Calculated properties

At the rMS-RPBEl level, Li2LuBiTe4 [P2/m] (remark: doubtful) shows a conduction-band effective mass of 0.23 mₑ. At the GLLB-SC level, Cd₄SSeTe₂ [P-42m, tetragonal] shows a conduction-band effective mass of 0.10 mₑ. According to r2SCAN+rVV10, CsScS₂ [R-3m, rhombohedral] has a conduction-band effective mass of 0.53 mₑ. According to TASK, BaTiN₂ [I-42d, tetragonal] has a conduction-band effective mass of 2.11 mₑ. According to mBEEF, Rb₂AgRhH₆ [P-3m1, trigonal] has a conduction-band effective mass of 0.78 mₑ. According to HSE06 hybrid DFT, Sn₂PbSi₅ [Cm, monoclinic] has a conduction-band effective mass of 0.20 mₑ. At the r2SCAN meta-GGA level, Sr2SiF8 [C2/m] shows a conduction-band effective mass of 0.57 mₑ. At the HSE06 hybrid DFT level, Rb₃SbTe₃ [R3m, rhombohedral] shows a conduction-band effective mass of 0.55 mₑ. According to DFT (PBEsol), ScInAl₂N₄ [R-3m, rhombohedral] has a conduction-band effective mass of 0.48 mₑ. At the DFT (PBEsol) level, GaB₂P₂Sb [P3m1, trigonal] (remark: doubtful: the gap is so narrow that the bands may be inverted) shows a conduction-band effective mass of 0.32 mₑ. According to OFR2, MgZn₂Se₃ [P31m, trigonal] has a conduction-band effective mass of 0.14 mₑ. At the r2SCAN+D3(BJ)-ATM level, Ba₄Zn₃HgAs₄ [P1, triclinic] shows a conduction-band effective mass of 0.45 mₑ.